Relaxed structures from a DFT study of Al substituting for Ni at the coincidence interface of NiAl(110) with N-terminated wurtzite AlN(000-1)

They can include metastable forms and reference structures, such as a clean host or a free molecule. Learned potentials proposed many of the starting structures, and made any amorphous part.

A periodic cell (Al99N44Ni53), relaxed in r2SCAN with the first 38 atoms held:
196
Lattice="0 8.0993 0 -11.4542 0 0 0.2327 -0.3445 24.4566" pbc="T T T"
N -10.831 3.317 20.547
N -6.683 7.758 20.545
N -9.78 0.406 20.621
N -1.451 1.138 20.65
N -4.585 1.871 20.622
N -7.696 2.583 20.568
N -2.509 4.079 20.589
N -5.62 4.825 20.615
N -8.712 5.543 20.612
N -0.382 6.274 20.596
N -3.549 7.023 20.559
Al -2.155 5.847 21.09
Al -3.206 0.655 21.216
Al -6.334 1.389 21.159
Al -9.443 2.183 21.192
Al -1.115 2.923 21.241
Al -10.458 5.036 21.162
Al -5.301 6.611 21.161
Al -0.059 -0.08 21.291
Al -4.247 3.633 21.283
Al -7.349 4.309 21.256
Al -8.4 7.311 21.261
Ni -6.362 7.704 23.45
Ni -9.267 3.592 23.529
Ni -3.523 7.71 23.565
Al -10.706 1.596 23.739
Al -7.821 1.606 23.709
Al -4.938 1.633 23.685
Al -2.098 1.623 23.724
Ni -6.432 3.643 23.675
Ni -0.684 3.629 23.657
Ni -3.584 3.658 23.727
Al -7.819 5.661 23.746
Ni -9.199 7.661 23.707
Ni -0.631 7.693 23.741
Al -10.674 5.668 23.791
Al -4.978 5.652 23.759
Al -2.094 5.662 23.805
Al -10.912 3.971 1.219
Al -8.068 3.972 1.224
Al -8.018 8.028 1.219
Al -5.207 8.041 1.176
Al -2.359 8.037 1.227
Ni -9.473 1.929 1.264
Ni -0.916 1.949 1.292
Ni -6.613 1.976 1.264
Ni -3.78 1.977 1.294
Al -5.204 3.985 1.27
Al -2.338 3.986 1.258
Ni -9.456 6.002 1.323
Ni -6.627 5.989 1.328
Ni -3.793 6.016 1.294
Ni -0.892 6.009 1.297
Al -10.904 8.026 1.263
Ni -9.496 3.974 3.245
Ni -6.6 8.031 3.24
Ni -3.772 8.03 3.238
Al -10.937 1.953 3.266
Al -8.045 1.952 3.267
Al -5.177 1.958 3.283
Al -2.346 1.957 3.293
Ni -6.613 3.985 3.308
Ni -3.755 3.983 3.343
Ni -0.915 3.972 3.271
Al -10.931 5.998 3.303
Al -8.052 6.004 3.319
Al -5.183 6.004 3.319
Al -2.335 6.001 3.307
Ni -9.482 8.027 3.283
Ni -0.921 8.027 3.264
Ni -9.52 1.934 5.226
Ni -6.58 1.957 5.249
Al -10.95 -0.074 5.284
Al -2.335 -0.074 5.293
Ni -3.743 1.962 5.343
Ni -0.935 1.951 5.293
Al -10.939 3.978 5.286
Al -8.09 3.978 5.27
Ni -9.526 6.015 5.327
Ni -6.601 5.972 5.337
Ni -0.915 6.01 5.345
Al -8.033 8.015 5.273
Al -5.177 8.021 5.289
Al -5.169 3.977 5.355
Al -2.322 3.979 5.381
Ni -3.735 5.987 5.353
Al -8.054 1.94 7.153
Ni -9.518 -0.08 7.257
Ni -6.581 -0.101 7.301
Ni -3.726 -0.065 7.285
Ni -0.913 -0.059 7.325
Al -10.948 1.967 7.268
Al -5.186 1.965 7.349
Ni -9.506 3.965 7.283
Ni -6.705 3.988 7.277
Al -8.083 6.015 7.308
Al -2.343 1.955 7.423
Ni -0.851 3.968 7.381
Al -10.914 5.966 7.387
Al -5.173 6.008 7.379
Al -2.319 5.993 7.425
Ni -3.767 3.98 7.497
Ni -9.439 1.935 9.075
Al -8.043 0.063 9.233
Ni -6.799 2.079 9.18
Al -10.818 -0.061 9.318
Al -5.186 -0.039 9.286
Al -5.445 4.063 9.293
Al -2.254 -0.096 9.352
Ni -0.736 1.883 9.392
Ni -10.807 3.924 9.427
Al -2.209 3.939 9.366
Al -8.268 4.008 9.402
Ni -9.451 6.115 9.418
Ni -6.755 6.119 9.359
Ni -0.763 5.979 9.464
Ni -3.98 2.107 9.647
Ni -3.748 5.915 9.597
Ni -3.736 -0.015 11.177
Al -5.926 1.645 11.243
Al -10.33 2.194 11.196
Ni -0.603 -0.087 11.281
Ni -0.955 3.615 11.303
Ni -6.809 4.398 11.275
Al -10.724 5.386 11.297
Al -5.335 6.32 11.345
Al -8.121 6.526 11.307
Al -2.252 1.719 11.388
Al -4.032 3.863 11.383
Al -2.15 6.043 11.403
N -9.539 2.16 12.976
N -3.155 0.762 13.114
N -6.285 1.444 13.085
N -8.365 7.257 13.053
N -0.096 -0.042 13.2
N -1.164 2.911 13.209
N -4.2 3.669 13.241
N -7.359 4.373 13.186
N -10.495 5.166 13.181
N -5.281 6.584 13.233
N -2.168 5.88 13.287
Al -9.79 0.381 13.611
Al -7.75 2.617 13.587
Al -10.855 3.38 13.705
Al -3.532 7.096 13.747
Al -6.657 7.787 13.702
Al -1.402 1.135 13.813
Al -4.548 1.901 13.755
Al -2.471 4.12 13.819
Al -5.638 4.815 13.777
Al -8.731 5.531 13.771
Al -0.415 6.341 13.797
N -7.716 2.59 15.542
N -9.768 0.387 15.552
N -4.573 1.873 15.636
N -10.816 3.342 15.611
N -8.737 5.547 15.644
N -6.669 7.771 15.601
N -1.448 1.137 15.679
N -2.488 4.088 15.699
N -5.615 4.808 15.661
N -0.401 6.288 15.684
N -3.538 7.054 15.654
Al -0.048 -0.047 16.223
Al -6.335 1.428 16.185
Al -9.439 2.136 16.171
Al -1.106 2.898 16.237
Al -4.241 3.632 16.241
Al -7.366 4.339 16.195
Al -10.478 5.095 16.228
Al -2.157 5.856 16.24
Al -5.29 6.579 16.203
Al -8.41 7.314 16.198
Al -3.198 0.699 16.251
N -0.067 -0.021 18.123
N -3.201 0.724 18.139
N -6.326 1.446 18.086
N -9.445 2.163 18.075
N -1.118 2.913 18.122
N -4.252 3.651 18.128
N -7.368 4.374 18.098
N -10.476 5.116 18.12
N -2.158 5.87 18.137
N -5.297 6.597 18.099
N -8.421 7.331 18.094
Al -9.782 0.421 18.718
Al -1.448 1.162 18.736
Al -4.588 1.901 18.715
Al -7.708 2.622 18.674
Al -10.823 3.351 18.67
Al -2.504 4.097 18.697
Al -5.629 4.838 18.706
Al -8.728 5.572 18.703
Al -0.395 6.315 18.693
Al -3.552 7.057 18.672
Al -6.678 7.786 18.659

A periodic cell (Al99N44Ni53), relaxed in r2SCAN with the first 38 atoms held:
196
Lattice="0 8.0993 0 -11.4542 0 0 0.2327 -0.3445 24.4566" pbc="T T T"
N -10.831 3.317 20.547
N -6.683 7.758 20.545
N -9.78 0.406 20.621
N -1.451 1.138 20.65
N -4.585 1.871 20.622
N -7.696 2.583 20.568
N -2.509 4.079 20.589
N -5.62 4.825 20.615
N -8.712 5.543 20.612
N -0.382 6.274 20.596
N -3.549 7.023 20.559
Al -2.155 5.847 21.09
Al -3.206 0.655 21.216
Al -6.334 1.389 21.159
Al -9.443 2.183 21.192
Al -1.115 2.923 21.241
Al -10.458 5.036 21.162
Al -5.301 6.611 21.161
Al -0.059 -0.08 21.291
Al -4.247 3.633 21.283
Al -7.349 4.309 21.256
Al -8.4 7.311 21.261
Ni -6.362 7.704 23.45
Ni -9.267 3.592 23.529
Ni -3.523 7.71 23.565
Al -10.706 1.596 23.739
Al -7.821 1.606 23.709
Al -4.938 1.633 23.685
Al -2.098 1.623 23.724
Ni -6.432 3.643 23.675
Ni -0.684 3.629 23.657
Ni -3.584 3.658 23.727
Al -7.819 5.661 23.746
Ni -9.199 7.661 23.707
Ni -0.631 7.693 23.741
Al -10.674 5.668 23.791
Al -4.978 5.652 23.759
Al -2.094 5.662 23.805
Al -10.912 3.964 1.223
Al -8.073 3.964 1.223
Al -8.019 8.02 1.219
Al -5.206 8.034 1.179
Al -2.358 8.03 1.232
Ni -9.477 1.919 1.262
Ni -0.913 1.942 1.292
Ni -6.616 1.968 1.262
Ni -3.778 1.971 1.292
Al -5.207 3.978 1.265
Al -2.333 3.978 1.256
Ni -9.458 5.995 1.324
Ni -6.63 5.982 1.332
Ni -3.792 6.007 1.299
Ni -0.891 6.002 1.3
Al -10.908 8.017 1.267
Ni -6.606 8.008 3.244
Al -10.937 1.935 3.27
Al -8.048 1.932 3.259
Al -5.185 1.936 3.274
Al -2.341 1.934 3.287
Ni -9.494 3.957 3.251
Ni -6.621 3.967 3.301
Ni -3.756 3.96 3.318
Ni -0.913 3.956 3.281
Al -10.928 5.978 3.307
Al -8.059 5.983 3.325
Al -5.184 5.985 3.317
Al -2.336 5.983 3.307
Ni -9.482 8.009 3.283
Ni -3.771 8.012 3.254
Ni -0.922 8.003 3.283
Ni -9.498 1.914 5.217
Ni -6.596 1.918 5.239
Ni -3.755 1.926 5.301
Ni -0.94 1.915 5.293
Al -5.181 3.944 5.332
Al -10.947 3.95 5.304
Al -8.075 3.951 5.286
Ni -6.601 5.946 5.328
Ni -9.534 5.98 5.344
Ni -3.736 5.954 5.344
Ni -0.914 5.979 5.341
Al -10.945 7.993 5.288
Al -8.044 7.983 5.283
Al -5.173 7.988 5.302
Al -2.344 7.993 5.329
Al -2.32 3.946 5.366
Al -10.92 1.935 7.212
Al -8.052 1.908 7.18
Al -5.207 1.921 7.31
Ni -9.492 3.928 7.287
Ni -6.655 3.948 7.317
Al -8.064 5.967 7.305
Ni -9.538 7.965 7.275
Ni -6.592 7.963 7.295
Ni -3.747 -0.097 7.377
Ni -0.876 -0.1 7.356
Al -2.361 1.913 7.378
Ni -3.778 3.935 7.41
Ni -0.921 3.91 7.444
Al -10.925 5.895 7.42
Al -5.185 5.97 7.364
Al -2.319 5.958 7.407
Ni -9.488 1.822 9.095
Al -8.04 -0.006 9.22
Ni -6.746 2.002 9.206
Al -5.274 -0.06 9.367
Ni -3.939 1.95 9.448
Ni -10.785 3.911 9.42
Al -8.219 3.906 9.365
Al -5.341 4.001 9.37
Al -2.417 3.964 9.445
Ni -9.36 6.021 9.412
Ni -6.702 6.052 9.376
Al -10.766 7.852 9.41
Al -2.286 7.954 9.359
Ni -0.833 5.908 9.5
Ni -3.811 5.995 9.473
Al -0.623 1.939 9.605
Ni -3.709 -0.081 11.182
Ni -0.744 0.006 11.242
Al -9.979 2.421 11.236
Al -5.756 1.934 11.3
Ni -0.912 3.534 11.316
Ni -4.031 3.852 11.324
Ni -6.86 4.346 11.28
Al -10.725 5.399 11.279
Al -8.074 6.493 11.316
Al -2.28 5.93 11.401
Al -5.225 6.124 11.372
Al -2.595 1.905 11.531
N -9.489 2.195 13.033
N -8.356 7.268 13.034
N -3.172 0.782 13.121
N -6.258 1.466 13.084
N -0.097 -0.024 13.156
N -1.172 2.933 13.22
N -7.362 4.392 13.205
N -10.5 5.187 13.165
N -5.277 6.584 13.22
N -4.22 3.671 13.297
N -2.161 5.894 13.28
Al -9.789 0.392 13.592
Al -7.705 2.633 13.63
Al -10.866 3.401 13.714
Al -3.533 7.102 13.745
Al -6.639 7.805 13.673
Al -1.391 1.15 13.791
Al -4.558 1.928 13.807
Al -2.504 4.136 13.804
Al -5.625 4.813 13.786
Al -8.733 5.547 13.773
Al -0.419 6.365 13.784
N -9.767 0.399 15.538
N -7.702 2.601 15.567
N -10.814 3.355 15.613
N -8.74 5.56 15.644
N -3.534 7.064 15.65
N -6.667 7.784 15.587
N -1.444 1.146 15.666
N -4.57 1.876 15.675
N -2.486 4.101 15.699
N -5.619 4.824 15.676
N -0.399 6.303 15.674
Al -0.046 -0.035 16.217
Al -6.331 1.43 16.201
Al -9.436 2.146 16.168
Al -1.109 2.909 16.229
Al -4.238 3.647 16.242
Al -7.364 4.356 16.204
Al -10.48 5.109 16.229
Al -2.153 5.865 16.235
Al -5.29 6.593 16.2
Al -8.407 7.328 16.189
Al -3.188 0.705 16.257
N -0.065 -0.015 18.119
N -3.195 0.727 18.143
N -6.327 1.449 18.097
N -9.445 2.168 18.074
N -1.118 2.917 18.118
N -4.251 3.659 18.132
N -7.369 4.383 18.105
N -10.478 5.123 18.121
N -2.156 5.876 18.135
N -5.295 6.607 18.1
N -8.42 7.338 18.089
Al -9.781 0.426 18.715
Al -1.444 1.167 18.736
Al -4.585 1.906 18.712
Al -7.708 2.627 18.673
Al -10.824 3.355 18.667
Al -2.502 4.102 18.693
Al -5.627 4.844 18.704
Al -8.728 5.579 18.702
Al -0.395 6.322 18.692
Al -3.55 7.061 18.672
Al -6.677 7.789 18.66

A periodic cell (Al98N44Ni54), relaxed in r2SCAN with the first 38 atoms held:
196
Lattice="0 8.0993 0 -11.4542 0 0 0.2327 -0.3445 24.4566" pbc="T T T"
N -10.831 3.317 20.547
N -6.683 7.758 20.545
N -9.78 0.406 20.621
N -1.451 1.138 20.65
N -4.585 1.871 20.622
N -7.696 2.583 20.568
N -2.509 4.079 20.589
N -5.62 4.825 20.615
N -8.712 5.543 20.612
N -0.382 6.274 20.596
N -3.549 7.023 20.559
Al -2.155 5.847 21.09
Al -3.206 0.655 21.216
Al -6.334 1.389 21.159
Al -9.443 2.183 21.192
Al -1.115 2.923 21.241
Al -10.458 5.036 21.162
Al -5.301 6.611 21.161
Al -0.059 -0.08 21.291
Al -4.247 3.633 21.283
Al -7.349 4.309 21.256
Al -8.4 7.311 21.261
Ni -6.362 7.704 23.45
Ni -9.267 3.592 23.529
Ni -3.523 7.71 23.565
Al -10.706 1.596 23.739
Al -7.821 1.606 23.709
Al -4.938 1.633 23.685
Al -2.098 1.623 23.724
Ni -6.432 3.643 23.675
Ni -0.684 3.629 23.657
Ni -3.584 3.658 23.727
Al -7.819 5.661 23.746
Ni -9.199 7.661 23.707
Ni -0.631 7.693 23.741
Al -10.674 5.668 23.791
Al -4.978 5.652 23.759
Al -2.094 5.662 23.805
Al -10.91 3.973 1.226
Al -8.071 3.974 1.228
Al -8.019 8.03 1.225
Al -5.206 8.043 1.183
Al -2.359 8.037 1.234
Ni -9.474 1.93 1.269
Ni -0.911 1.949 1.297
Ni -6.617 1.978 1.269
Ni -3.779 1.98 1.299
Al -5.208 3.987 1.269
Al -2.333 3.987 1.258
Ni -9.457 6.005 1.328
Ni -6.63 5.992 1.335
Ni -3.792 6.015 1.302
Ni -0.889 6.01 1.304
Al -10.905 8.026 1.269
Al -10.933 1.957 3.278
Al -8.052 1.955 3.277
Al -5.182 1.958 3.284
Al -2.34 1.959 3.297
Ni -9.494 3.98 3.258
Ni -6.621 3.987 3.31
Ni -3.756 3.984 3.322
Ni -0.909 3.976 3.281
Al -10.929 6.002 3.316
Al -8.056 6.007 3.33
Al -5.185 6.009 3.324
Al -2.332 6.006 3.315
Ni -9.484 8.031 3.292
Ni -6.605 8.033 3.253
Ni -3.769 8.034 3.26
Ni -0.919 8.031 3.277
Ni -6.586 1.955 5.25
Al -10.942 -0.067 5.299
Al -5.172 -0.073 5.316
Al -2.345 -0.067 5.33
Ni -9.519 1.946 5.251
Ni -3.746 1.968 5.321
Ni -0.931 1.957 5.302
Al -10.944 3.985 5.314
Al -8.074 3.984 5.295
Al -5.181 3.982 5.344
Ni -9.524 6.014 5.349
Ni -6.603 5.982 5.342
Ni -3.74 5.995 5.349
Al -8.041 8.021 5.291
Al -2.316 3.987 5.373
Ni -0.912 6.022 5.358
Al -8.042 1.954 7.181
Ni -9.521 -0.077 7.29
Ni -6.596 -0.089 7.317
Ni -0.888 -0.057 7.334
Al -10.957 1.984 7.299
Al -5.198 1.969 7.331
Ni -9.491 3.969 7.293
Ni -6.663 4.004 7.338
Al -8.073 6.017 7.327
Ni -3.744 -0.05 7.394
Al -2.338 1.961 7.402
Ni -3.774 3.988 7.413
Ni -0.892 3.976 7.444
Al -10.918 5.96 7.415
Al -5.181 6.017 7.38
Al -2.315 6.004 7.415
Ni -9.438 1.934 9.093
Ni -6.754 2.068 9.216
Al -8.052 0.055 9.257
Al -10.837 -0.059 9.366
Al -2.233 -0.075 9.377
Al -5.258 -0.028 9.376
Ni -0.803 1.907 9.416
Ni -10.796 3.926 9.421
Al -2.355 3.944 9.42
Al -8.244 3.998 9.407
Al -5.308 4.039 9.371
Ni -9.443 6.114 9.425
Ni -6.713 6.097 9.388
Ni -3.887 1.963 9.453
Ni -0.809 5.947 9.492
Ni -3.748 6.033 9.477
Ni -3.68 -0.062 11.202
Al -10.322 2.191 11.204
Ni -0.674 -0.053 11.29
Al -5.744 1.953 11.293
Ni -0.917 3.618 11.267
Ni -3.983 3.842 11.31
Ni -6.823 4.35 11.273
Al -10.733 5.404 11.299
Al -8.079 6.488 11.316
Al -2.244 5.914 11.413
Al -5.2 6.124 11.358
Al -2.444 1.889 11.483
N -9.541 2.159 12.976
N -8.355 7.253 13.037
N -3.161 0.764 13.107
N -6.26 1.457 13.065
N -0.095 -0.045 13.185
N -1.18 2.909 13.181
N -7.369 4.378 13.182
N -10.497 5.171 13.175
N -5.273 6.574 13.207
N -4.224 3.66 13.277
N -2.162 5.88 13.295
Al -9.786 0.376 13.602
Al -7.741 2.614 13.576
Al -10.868 3.382 13.695
Al -3.531 7.089 13.746
Al -6.636 7.796 13.663
Al -1.397 1.132 13.798
Al -4.55 1.915 13.784
Al -2.507 4.118 13.789
Al -5.629 4.799 13.773
Al -8.733 5.533 13.773
Al -0.42 6.342 13.796
N -9.767 0.385 15.543
N -7.714 2.589 15.537
N -10.82 3.343 15.601
N -8.739 5.548 15.643
N -6.667 7.773 15.578
N -1.447 1.136 15.668
N -4.571 1.865 15.658
N -2.487 4.087 15.689
N -5.622 4.813 15.665
N -0.4 6.29 15.682
N -3.538 7.054 15.651
Al -0.047 -0.046 16.218
Al -6.337 1.424 16.181
Al -9.439 2.137 16.161
Al -1.111 2.9 16.228
Al -4.24 3.635 16.232
Al -7.367 4.339 16.192
Al -10.48 5.095 16.225
Al -2.157 5.851 16.23
Al -5.294 6.582 16.196
Al -8.405 7.316 16.188
Al -3.194 0.696 16.254
N -0.067 -0.021 18.12
N -3.198 0.722 18.142
N -6.329 1.445 18.085
N -9.446 2.163 18.07
N -1.119 2.911 18.117
N -4.252 3.653 18.126
N -7.37 4.374 18.098
N -10.477 5.115 18.119
N -2.159 5.869 18.133
N -5.298 6.6 18.097
N -8.419 7.332 18.088
Al -9.781 0.421 18.713
Al -1.446 1.162 18.735
Al -4.588 1.902 18.709
Al -7.709 2.621 18.67
Al -10.824 3.35 18.666
Al -2.505 4.096 18.692
Al -5.629 4.838 18.701
Al -8.728 5.572 18.699
Al -0.396 6.315 18.689
Al -3.552 7.055 18.669
Al -6.678 7.785 18.657
